First-principles data

At the r2SCAN+rVV10 level, a two-dimensional (2D) nanosheet of NbF4 [I4/mmm] (3L) (remark: doubtful: the average over energy may be far from the value at the Fermi level itself, and can even change the other way) shows a D(E) averaged from about 0.2 eV below to about 0.2 eV above E_F of 0.387 states/eV per atom. At the LDA level, CaLaNiCu [Amm2] shows a D(E) averaged from about 0.2 eV below to about 0.2 eV above E_F of 0.763 states/eV per atom and an average v_F of 3.475 10⁵ m/s. At the r2SCAN level, Ti4CuZn [P4/mmm] shows a D(E) averaged from about 0.2 eV below to about 0.2 eV above E_F of 0.750 states/eV per atom. At the PBEsol level, Hf4TaN4 [I4/m] shows a D(E) averaged from about 0.2 eV below to about 0.2 eV above E_F of 0.293 states/eV per atom, a Voigt–Reuss–Hill shear modulus of 155.6 GPa, a VRH Young's modulus of 390.0 GPa, a single-crystal elastic constant C11 of 514.3 GPa, a single-crystal elastic constant C12 of 185.9 GPa and a single-crystal elastic constant C13 of 111.7 GPa.